Computed values

Formula & Symmetry & Theory & Result \\
\hline
orthorhombic Sc2MgAl5 & Amm2 & DFT-r2SCAN & scandium 3d density of states at the Fermi energy per eV per scandium atom 0.57; aluminum 3p density of states at the Fermi energy per eV per aluminum atom 0.20 \\
AcCrMoO6 & P312 & r²SCAN+U & average Bader volume per Cr atom 7.6 Å^3; average Bader volume per Ac atom 22.4 Å^3; average Bader volume per Mo atom 8.4 Å^3; average Bader volume per O atom 14.2 Å^3 \\
orthorhombic C7H11LaN10O6 & I212121 & r²SCAN+rVV10 & theoretical density 2.15 g/cm3 \\
tetragonal EuPb2Bi & P4/mmm & r²SCAN+rVV10 & plasma frequency 5.39 eV; root mean square (RMS) electron velocity on the Fermi surface 7.32 ×10⁵ m/s; figure of merit ρ0λ 13.6 ×10⁻¹⁶ Ω m²; minimum plasma frequency 4.80 eV; maximum plasma frequency 6.41 eV; ρ × λ (best axis) 10.3 ×10⁻¹⁶ Ω m² \\
tetragonal Cu3Ag5 & P4mm & DFT-r2SCAN & CIE L* 91; a* 3; b* (CIELAB color) 16; chroma in the CIE L*a*b* colour space 16 \\
CsNaB2Br8 & P-3 & r²SCAN+rVV10 & CBM effective mass 1.20 m_0 \\
monoclinic Na2MnZr2Se6 & C2/m & r²SCAN+rVV10 & average spin moment ms per Mn site including the moments it induces 5 μB \\
tetragonal Mg2NiPd & P4/mmm & DFT-r2SCAN & spectral extent of optical hyperbolicity 0.00 eV; interband ε2 averaged over 800–2500 nm 27 \\
trigonal AcSiBO5 & P3121 & DFT-r2SCAN & hole eff. mass (ab plane) 12 m_0; c-axis hole mass mh,c 0.63 m_0 \\
monoclinic K3Sr2PtO6 & C2/m & DFT-r2SCAN & volume 16.2 Å^3/atom \\
orthorhombic SrAuScTe3 & Cmcm & r²SCAN+rVV10 shifted to the HSE06 gap & long-wavelength index of refraction 3.21; electronic part of the relative permittivity (εel) 10.3; refractive index at a wavelength of 589 nm 4.02; optical anisotropy Δn in the long-wavelength limit 0.218; birefringence value (Δn) at λ = 589 nm 0.803; direct-transition absorption onset at α = 1 × 10⁴ cm⁻¹ 1.15 eV \\
monoclinic CaMn2Cl6 & C2/m & r²SCAN+U+rVV10 & paramagnetic Curie–Weiss temperature 14 K \\